[r2SCAN meta-GGA] Co13Ni16 (space group I-43m, No. 217): average Bader volume of Co = 10.5 Å^3, average Bader volume of Ni = 11.1 Å^3
[r2SCAN meta-GGA] Y8SiSe3S4 (space group R-3m, No. 166): average Bader volume of Y = 15.7 Å^3, average Bader volume of Si = 32.5 Å^3, average Bader volume of Se = 31.2 Å^3, average Bader volume of S = 27.9 Å^3
[r2SCAN meta-GGA] MgGa8Al2 (space group P-1, No. 2): average Bader volume of Mg = 6.6 Å^3, average Bader volume of Ga = 19.8 Å^3, average Bader volume of Al = 14.0 Å^3
[r2SCAN meta-GGA] Au4ZnSn (space group P2/m, No. 10): average Bader volume of Au = 20.1 Å^3, average Bader volume of Zn = 12.1 Å^3, average Bader volume of Sn = 17.5 Å^3
[r²SCAN+rVV10] C5H5Cl2Ru (space group C2/c): average Bader volume of Ru = 14.6 Å^3, average Bader volume of C = 10.2 Å^3, average Bader volume of H = 5.8 Å^3, average Bader volume of Cl = 29.7 Å^3
[r²SCAN+rVV10] Na5NbS4Cl2 (space group Amm2, No. 38): average Bader volume of Na = 9.9 Å^3, average Bader volume of Nb = 14.4 Å^3, average Bader volume of S = 39.1 Å^3, average Bader volume of Cl = 37.2 Å^3
[r2SCAN meta-GGA] Sc2FeAl4Si2 (space group I4/mmm, No. 139): average Bader volume of Sc = 11.8 Å^3, average Bader volume of Fe = 31.3 Å^3, average Bader volume of Al = 8.4 Å^3, average Bader volume of Si = 30.3 Å^3
[r2SCAN meta-GGA] Ba2RhCu3Sb4 (space group P-4m2, No. 115): average Bader volume of Ba = 25.8 Å^3, average Bader volume of Rh = 22.1 Å^3, average Bader volume of Cu = 16.6 Å^3, average Bader volume of Sb = 28.2 Å^3
[r2SCAN meta-GGA] Li2Ba2UO6 (space group R-3m): average Bader volume of Li = 3.1 Å^3, average Bader volume of Ba = 24.5 Å^3, average Bader volume of U = 13.8 Å^3, average Bader volume of O = 15.9 Å^3
[r2SCAN meta-GGA] La5Ir4Sn10 (space group P4/mbm): average Bader volume of La = 23.2 Å^3, average Bader volume of Ir = 25.9 Å^3, average Bader volume of Sn = 25.6 Å^3
[r2SCAN meta-GGA] CaAg2Al5 (space group Immm, No. 71): average Bader volume of Ca = 14.8 Å^3, average Bader volume of Ag = 30.7 Å^3, average Bader volume of Al = 15.3 Å^3
[r2SCAN meta-GGA] Hf3Ru4Ga (space group R-3m): average Bader volume of Hf = 12.4 Å^3, average Bader volume of Ru = 19.4 Å^3, average Bader volume of Ga = 13.2 Å^3